Simulation summary

| Formula | Symmetry | System | Functional | Remark | Result | lab value |
|---|---|---|---|---|---|---|
| diamond cubic silicon | - | C-N pair (C<sub>i</sub>–N<sub>i</sub>), charge 0, spin 1/2, about Cs symmetry, nucleus: Si with 1 C at 1.79 Å and 3 Si at 2.33 to 2.39 Å, 1.79 Å from the atom with the most spin | DD-PBE0 on HSE06 geometries | the isotropic part lacks core polarization | isotropic ²⁹Si hyperfine coupling a 24.0 MHz; axial ²⁹Si hyperfine coupling b (A∥ = a + 2b) 1.00 MHz | - |
| hydroxylated monoclinic HfO2(-111), with 2.3 terminal OH and 2.3 bridging OH per nm² | - | O atom (in C8H11O2Si; bonded to C and Si, and to Hf of the surface; one of 2 alike) of the adsorbed product of the step O-H* + SiPh(OMe)3 → O-SiPh(OMe)2* + MeOH, coverage 0.76 per nm² | r2SCAN+rVV10 | the product may have lower forms | bond length O-C 1.44 Å; bond length O-Si 1.77 Å; bond length O-Hf (to the surface) 2.21 Å; height above the adsorbate-free surface's top heavy atom 0.3 Å | - |
| amorphous indium zinc oxide with an atomic In:Zn ratio of 1:2 | - | In atom (neighbours O at 2.12, 2.13, 2.13, 2.15 and 2.16 Å; nearest metal Zn at 2.93 Å; 2.58 Å from the defect) at an O vacancy (charge +1; the missing O was bonded to 2 In and 2 Zn; nearest metals Zn at 2.1 Å, Zn at 2.2 Å, In at 2.3 Å, In at 2.6 Å and Zn at 3.3 Å) | r2SCAN | a learned potential made the glass; it may ionize in a larger cell; this form is never the stable one in HSE06 | net s spin on the atom (in its PAW sphere) 0.002 electrons; net p spin on the atom (in its PAW sphere) 0.001 electrons; net d spin on the atom (in its PAW sphere) 0.000 electrons | - |
| single Ru adatom on Zn(1 ML, pseudomorphic)/Cu(100) | - | - | r2SCAN+rVV10 | not checked against measurements; the adatom is metastable, as it's lower once it enters or rearranges the surface; the adatom is partly embedded, or the surface buckles under it; functionals disagree on its spin; the added element's arrangement is assumed | hopping diffusion barrier in the easiest direction 0.631 eV; barrier for exchange with a surface atom 0.635 eV | - |
| HfZrO4 | Pc | N on O's site next to a vacancy of O, an ordered alloy, in its lowest form at each charge | HSE06 | the supercell may bias an open shell's anisotropy; not checked against measurements | change in formation energy at a hydrostatic volume change of -1.5% (charge 0) 6 meV; change in formation energy at a hydrostatic volume change of +1.5% (charge 0) -5 meV; change in formation energy at -2% biaxial strain in the (001) plane (charge 0) -95 meV; change in formation energy at -1% strain under uniaxial stress along [100] (charge 0) -20 meV; change in formation energy at +1% strain under uniaxial stress along [100] (charge 0) 21 meV | - |
| gas-phase dissociation ZnHEt → ZnH + C2H5 | - | - | CCSD(T)//ωB97X-D3(BJ) | not checked against measurements | bond dissociation energy at 0 K 3.01 eV | - |
| P substituting for Sc at the coincidence interface of Al3Sc(111) with two sheets of graphene | - | substituting on the most open Sc site, one solute atom per 0.87 nm², matched at 3:16 surface cells, rotated by 30°, graphene strained by 1.8% and 1.8% | r2SCAN+rVV10 | not checked against measurements; an idealized interface, with no sites tried inside the graphene; the solute relaxes over 1 Å off that site | segregation energy from a substitutional site in bulk Al3Sc (negative if bound) -2.02 eV | - |
| wurtzite ZnO with 2.08% uncompensated vacancies on the oxygen sublattice | - | stress-free, Zn48O47 cell | r2SCAN+rVV10 | not checked against measurements | electromechanical coupling kt² 7.9 % | - |
| hydroxylated (101) surface of α-cristobalite SiO<sub>2</sub>, initially with 4.9 single silanol groups nm⁻², after adsorbing 4.9 HCl nm⁻² | - | 1.63 nm² cell | r2SCAN+rVV10 | from a provisional projection | mean Cl-H ICOHP (added Cl bonded to 1 H) -6.91 eV; mean Cl-H bond order ICOBI (added Cl bonded to 1 H) 0.76 | - |
| substrate-free ultrathin film of anatase-type TiO<sub>2</sub> (parent space group I41/amd, (101) orientation, 4 cation layers) | - | at -2% biaxial strain, bare | r2SCAN+rVV10 | not checked against measurements | surface energy (mean of both faces, relative to the equally strained crystal) 0.8 J/m²; magnitude of the difference between its faces' vacuum levels 0.01 eV | - |
| Ta3Al2C | P4132 | r2SCAN structure | r2SCAN | - | product ρλ of resistivity and mean free path (constant mean free path) 33.9 ×10⁻¹⁶ Ω m² | - |
| bixbyite indium oxide | - | F interstitial (F<sub>i</sub>), charge -1 | PBEsol | - | on-site force constant of F (softest direction) 4.8 eV/Å²; on-site force constant of F (intermediate direction) 10.6 eV/Å²; on-site force constant of F (stiffest direction) 10.6 eV/Å² | - |
| bare molybdenum(110) | - | reaction Ru(tmm)(CO)3 → C7H5O3Ru* + H* (by C-H scission; Ru(tmm)(CO)3 = tricarbonyl(trimethylenemethane)ruthenium) at a full inhibitor layer of butylphosphonic acid (bound by BuPO3H2 → PC4H10O3* + ½ H2; 5.9 per nm²), less one molecule per cell,, 1.54 nm² cell, gas at 10 Pa | transition-state theory on optB88-vdW//r2SCAN+rVV10 | not checked against measurements; from a constrained structure, not a true saddle; the final products' energy is unknown; the inhibitors move aside, over an unknown barrier; the reference layer relaxed to a lower form; with estimated vibrations | log10 of the net rate per site in s⁻¹, ignoring competing reactions (150 °C) -63.4; log10 of the net rate per site in s⁻¹, ignoring competing reactions (250 °C) -51.8; log10 of the net rate per site in s⁻¹, ignoring competing reactions (350 °C) -44.0 | - |
| wurtzite AlN with Lu on 41.7% of the cation sites | - | stress-free, one quasi-random Al28Lu20N48 cell, uniform polarization reversal through the layered hexagonal structure | r2SCAN+rVV10 | - | mean travel of the anions relative to the cations 1.073 Å; effective charge of an anion over its travel -3.02 e | - |
| germanium (Ge) | Fd-3m, #227 | Cl interstitial at the 30° Shockley partial dislocation, Burgers vector 1/6⟨112⟩, line along ⟨110⟩, glide plane (111), core structure: glide set, with its core atoms paired along the line, one defect per 16.1 Å of line | HSE06 on r2SCAN geometries | the same calculation in r2SCAN missed its lab check in Si; an electronic state is unsure | binding energy to the dislocation (positive if they attract, Fermi level at mid-gap, charge -1 at the core and +1 in the bulk) 2.28 eV | - |
| bare ruthenium(0001) | - | tetrakis(dimethylamido)hafnium adsorbed on a full inhibitor layer of benzenethiol (bound by PhSH → C6H5* + S* + ½ H2; 1.9 per nm²), less one molecule per cell,, 1.57 nm² cell | transition-state theory on r2SCAN+rVV10 | not checked against measurements; with estimated vibrations | Arrhenius activation energy of molecular desorption (250 °C) 1.88 eV; log10 of the prefactor of molecular desorption in s⁻¹ (250 °C) 23.6; log10 of the rate constant of molecular desorption in s⁻¹ (150 °C) 1.2; log10 of the rate constant of molecular desorption in s⁻¹ (250 °C) 5.5; log10 of the rate constant of molecular desorption in s⁻¹ (350 °C) 8.4 | - |
| rhodium (Rh) | Fm-3m, #225 | (223) facet, unreconstructed, vicinal to (111) | LDA on rescaled PBEsol geometries | not checked against measurements | work function 5.4 eV | Rh (fcc, Fm-3m): work function 4.8 eV (photoelectric) |
| initial complex of WOF<sub>4</sub> with SiH<sub>2</sub>Cl<sub>2</sub> on the gas-phase ligand-exchange pathway to WOClF<sub>3</sub> + SiH<sub>2</sub>ClF | - | singlet | r2SCAN-D4//ωB97X-D3(BJ) | not checked against measurements | enthalpy at 298 K relative to the separated reactants -27.0 kJ/mol | - |
| gas-phase dissociation GaMe2(nBu) → GaMe2 + nBu | - | - | ωB97M-V//ωB97X-D3(BJ) | not checked against measurements | bond dissociation energy at 0 K 3.07 eV | - |
| dissociative electron ionisation of an isolated InCl<sub>2</sub>Br molecule giving neutral InClBr, Cl⁺ and 2 outgoing electrons | - | - | PBE0-D3(BJ)//ωB97X-D3(BJ) | not checked against measurements | thermochemical threshold energy at 0 K 16.55 eV | - |
| gas-phase reaction W(O)Et4 → W(O)Et3 + Et | - | - | PBE0-D3(BJ) | - | bond dissociation enthalpy at 298 K 170.0 kJ/mol; reaction entropy at 298 K and 1 bar 231 J/(mol K) | - |
| bare tungsten(110) | - | reaction Mo(MeCp)(CO)2(NO) → Mo(MeCp)(CO)(NO)* + CO* (Mo(MeCp)(CO)2(NO) = dicarbonyl(methylcyclopentadienyl)(nitrosyl)molybdenum), 1.13 nm² cell | optB88-vdW//r2SCAN+rVV10 | r2SCAN+rVV10 missed its lab check on barriers; the adsorbed molecule has a nearly broken bond | activation barrier (from the adsorbed state) 0.43 eV | - |
| (012) twin in NiSi (MnP prototype) | - | - | r2SCAN | - | radius of the largest interstitial hole, to the nearest nucleus 2.08 Å | - |
| polar orthorhombic (Pca21) Hf0.5Zr0.5O2 with Mo on 12.5% of the cation sites and compensating vacancies on 6.25% of the cation sites | - | stress-free, one quasi-random Zr14Hf12Mo4O64 cell | r2SCAN+rVV10 | - | effective coordination number of Mo 5.2; mean bond length of Mo 1.881 Å; effective coordination number of Hf 6.2; mean bond length of Hf 2.109 Å; effective coordination number of Zr 6.1; mean bond length of Zr 2.116 Å | - |